DFT results

Within HSE06 ΔSCF on r2SCAN geometries, a Ga atom (with a share of the trapped electrons; neighbours O at 1.91 and 1.98 Å; nearest metal Zn at 2.57 Å; 2.39 Å from the defect) at an O vacancy holding one H (charge -1; as H on metal; the missing O was bonded to 3 In and 1 Ga; nearest metals In at 2.1 Å, In at 2.3 Å, Ga at 2.4 Å, In at 2.6 Å and Ga at 3.7 Å) in amorphous form of InGaZnO4 (remark: not checked against measurements; a learned potential made the glass; metals trap two of the electrons, and in HSE06 such forms are almost never as stable as charge +1; without the cell's charged background, about 0.2 eV higher per unit of positive charge) is found to have a core-level Ga 2p binding-energy shift (relative to its element's mean in the defect-free film) of -0.05 eV.